{"formula": "3C-carborundum", "sg": "F4̄3m, cubic", "case": "carbon-site scandium, relaxed off-site Sc, interstitial–vacancy-like configuration, defect charge +1", "xc": "r2SCAN", "d(Sc–C) for the 3 closest C neighboring Sc or its starting site [Å]": 2.15, "k_stretch(Sc–C) for the 3 nearest C neighbouring Sc or its starting site [eV/Å²]": 8.6, "d(Sc–Si) for the 3 closest Si neighboring Sc or its starting site [Å]": 2.32, "k_stretch(Sc–Si) for the 3 nearest Si neighbouring Sc or its starting site [eV/Å²]": 15.1, "4th shortest Sc···Si contact distance among Si atoms adjacent to Sc or to its initial position [Å]": 2.95, "Sc–Si bond-stretching force constant (4th closest Si atom among the neighbours of Sc and of its original site) [eV/Å²]": 1.7}